Calculated properties

Y9Ir7 (No. 148) by r2SCAN -> crystal density 10.05 g/cm^3, formation energy ΔE_cp relative to the most competing phases 12 meV/atom, cohesive energy E_c 6.28 eV/atom, D(E_F) 0.48 per eV per atom